DFT results

crystal & system & theory & remark & point-defect segregation energy from bulk TiSi$_{2}$ (negative if exothermic) [eV] \\
\hline
diffusion of the interstitial N along the coincidence interface of C54 TiSi2(001) with Si-terminated 3C-SiC(111) & surface unit cell ratio 3:7, rotation angle 10.7°, SiC strain 1.6% and 1%, axis convention a < b < c & DFT (PBEsol) & the same calculation in r2SCAN missed its lab check; an idealized interface & -2.32 \\
diffusion of the interstitial F along the (101) twin boundary in C54 TiSi2 & with a the shortest axis and c the longest & RPBE & not checked against measurements; some host atoms leave their sites in the lowest form & -0.29 \\